{"formula": "a free-standing (-111) film of 5 cation layers cut from monoclinic (P21/c) ZrO2", "case": "with 6 H2O taken up on each face per 44 Å² cell", "xc": "r2SCAN on r2SCAN+rVV10 geometries", "remark": "not checked against measurements; some molecules are loosely bound and turn easily; sensitive to the arrangement of H", "magnitude of the difference between its faces' vacuum levels [eV]": 0.01}
{"formula": "a free-standing (010) film of 6 cation layers cut from polar orthorhombic (Pca21) HfO2", "case": "polar axis c, with 2 × (O replaced by NH) on each face per 26 Å² cell", "xc": "r2SCAN+rVV10", "remark": "not checked against measurements; sensitive to the arrangement of H", "magnitude of the difference between its faces' vacuum levels [eV]": 0.01, "change in ionisation energy from the bare film (from the bulk band edge, mean of both faces) [eV]": -1.88}